1. B2 LiTl(110) deposited on body-centered cubic lithium(110): r2SCAN+rVV10 work of interfacial separation 1.34 J m⁻², shortest interatomic distance across the interface 2.80 Å, work function of LiTl minus that of Li 0.325 eV
2. body-centered cubic lithium(110) deposited on cubic Laves phase NdMg$_2$(100), coincidence cell 4: r2SCAN+rVV10 work of interfacial separation 1.36 J m⁻², shortest interatomic distance across the interface 2.91 Å, work function of Li minus that of NdMg$_2$ -0.244 eV
3. I-42d ZnSiAs2(110) on Fm-3m SrCl2(110): r2SCAN+rVV10 work of interfacial separation 0.336 J m⁻², shortest interatomic distance across the interface 2.19 Å, interfacial dipole energy 1.42 eV
4. rhombohedral KHoS$_2$(0001) deposited on orthorhombic Rb$_2$PtS$_2$(011): r2SCAN+rVV10 work of interfacial separation 0.633 J m⁻², shortest interatomic distance across the interface 2.99 Å, interfacial dipole energy -1.55 eV
5. silica(101) (P4$_1$2$_1$2) deposited on rhombohedral boron(10$\bar{1}$1): r2SCAN+rVV10 work of interfacial separation 3.46 J m⁻², shortest interatomic distance across the interface 1.40 Å, interfacial dipole energy 0.457 eV
6. P21/m NbSe3(10-1) on R-3m RbYS2(0001): r2SCAN+rVV10 (remark: this method failed a lab check: work of separation) work of interfacial separation 0.308 J m⁻²
7. orthorhombic RbO(001) deposited on tetragonal silver aluminum selenide (101): r2SCAN+rVV10 work of interfacial separation 0.341 J m⁻², shortest interatomic distance across the interface 3.42 Å, interfacial dipole energy -3.02 eV
8. MgCu2-type ScNi$_2$(100) deposited on hexagonal InGaO$_3$(10$\bar{1}$2): r2SCAN+rVV10 (remark: this method failed a lab check: work of separation) work of interfacial separation 2.85 J m⁻²
9. hexagonal tungsten diboride (0001) deposited on orthorhombic Sr$_3$Sn$_2$O$_7$(001): r2SCAN+rVV10 (remark: this method failed a lab check: work of separation) work of interfacial separation 2.80 J m⁻²
10. Imm2 Cu2GeTe3(010) on Fm-3m PbSe(100): r2SCAN+rVV10 (remark: this method failed a lab check: work of separation) work of interfacial separation 0.416 J m⁻²
11. cubic ScAuSn(110) deposited on cubic lead telluride (110), coincidence cell 2: r2SCAN+rVV10 work of interfacial separation 1.65 J m⁻², shortest interatomic distance across the interface 2.85 Å, interfacial dipole energy 0.406 eV
12. cubic V$_3$Sb(100) deposited on orthorhombic nickel germanide (001): r2SCAN+rVV10 work of interfacial separation 3.14 J m⁻², shortest interatomic distance across the interface 2.29 Å, work function of V$_3$Sb minus that of NiGe -1.02 eV
13. orthorhombic platinum tetrafluoride (110) deposited on hexagonal InGaO$_3$(0001): r2SCAN+rVV10 work of interfacial separation 1.54 J m⁻², shortest interatomic distance across the interface 2.02 Å, interfacial dipole energy 0.722 eV
14. trigonal Cs$_2$PtC$_2$(10$\bar{1}$0) deposited on monoclinic Cu$_2$SiSe$_3$(010): r2SCAN+rVV10 work of interfacial separation 0.425 J m⁻², shortest interatomic distance across the interface 3.51 Å, interfacial dipole energy -2.18 eV
15. tetragonal copper dialuminide (101) deposited on monoclinic Pt$_5$Se$_4$(001): r2SCAN+rVV10 work of interfacial separation 1.82 J m⁻², shortest interatomic distance across the interface 2.35 Å, work function of CuAl$_2$ minus that of Pt$_5$Se$_4$ -0.729 eV
16. hexagonal zinc(0001) deposited on cubic zirconium nitride (100): r2SCAN+rVV10 work of interfacial separation 1.50 J m⁻², shortest interatomic distance across the interface 2.33 Å, work function of Zn minus that of ZrN 2.25 eV
17. cubic sodium chloride (100) deposited on t-ZrO$_2$(001): r2SCAN+rVV10 work of interfacial separation 0.283 J m⁻², shortest interatomic distance across the interface 2.54 Å, interfacial dipole energy -0.477 eV
18. Pnma Sr2Ge(100) on F-43m ZnS(110), fit 2: r2SCAN+rVV10 work of interfacial separation 1.10 J m⁻², shortest interatomic distance across the interface 2.31 Å, interfacial dipole energy -2.39 eV
19. tetragonal MnPd(110) deposited on tetragonal VNi$_3$(101): r2SCAN+rVV10 work of interfacial separation 4.10 J m⁻², shortest interatomic distance across the interface 2.27 Å, work function of MnPd minus that of VNi$_3$ -0.418 eV
20. orthorhombic BaAu$_2$P$_4$(001) deposited on cubic MgSe$_2$(110): r2SCAN+rVV10 work of interfacial separation 0.988 J m⁻², shortest interatomic distance across the interface 2.29 Å
21. anti-Ruddlesden-Popper Na$_4$OI$_2$(001) deposited on orthorhombic thallium fluoride (100): r2SCAN+rVV10 work of interfacial separation 0.184 J m⁻², shortest interatomic distance across the interface 3.68 Å, interfacial dipole energy -0.163 eV
22. cubic strontium fluoride (110) deposited on cubic zinc gallate (110): r2SCAN+rVV10 work of interfacial separation 0.910 J m⁻², shortest interatomic distance across the interface 1.99 Å, interfacial dipole energy -1.65 eV
23. I4/mmm Pa(110) on P-3m1 PtS2(0001): r2SCAN+rVV10 (remark: this method failed a lab check: work of separation) work of interfacial separation 2.01 J m⁻²
24. orthorhombic Sr$_2$Sn(100) deposited on polar orthorhombic zirconia(100): r2SCAN+rVV10 work of interfacial separation 0.887 J m⁻², shortest interatomic distance across the interface 2.42 Å, interfacial dipole energy -1.28 eV
25. rock-salt nickel oxide (100) deposited on tetragonal InGaAs$_2$(001) [zincblende (100)]: r2SCAN+rVV10 work of interfacial separation 1.04 J m⁻², shortest interatomic distance across the interface 1.97 Å, interfacial dipole energy -0.769 eV
26. tetragonal Mn$_2$Au(001) deposited on cubic antiperovskite Ca$_3$PN(100): r2SCAN+rVV10 (remark: this method failed a lab check: work of separation) work of interfacial separation 1.63 J m⁻²
27. Pm-3m SrTiO3(100) on Amm2 BaTiO3(100): r2SCAN+rVV10 work of interfacial separation 2.97 J m⁻², shortest interatomic distance across the interface 1.92 Å, interfacial dipole energy -2.76 eV
28. B1 erbium arsenide (100) deposited on body-centered cubic tungsten(110): r2SCAN+rVV10 work of interfacial separation 2.60 J m⁻², shortest interatomic distance across the interface 2.57 Å, work function of ErAs minus that of W -0.921 eV
29. R-3m GeSb2Te4(0001) on P42/nmc HfO2(100), fit 3: r2SCAN+rVV10 work of interfacial separation 0.507 J m⁻², shortest interatomic distance across the interface 3.16 Å, interfacial dipole energy -0.426 eV
30. tetragonal iron platinum (001) deposited on cubic zinc aluminate (110), coincidence cell 2: r2SCAN+rVV10 (remark: this method failed a lab check: work of separation) work of interfacial separation 2.09 J m⁻²
31. orthorhombic platinum monogermanide (011) deposited on hexagonal magnesium(0001): r2SCAN+rVV10 work of interfacial separation 1.73 J m⁻², shortest interatomic distance across the interface 2.58 Å, work function of PtGe minus that of Mg 1.00 eV
32. orthorhombic dimolybdenum carbide (010) deposited on face-centered cubic aluminum(110): r2SCAN+rVV10 work of interfacial separation 3.77 J m⁻², shortest interatomic distance across the interface 1.96 Å, work function of Mo$_2$C minus that of Al 0.244 eV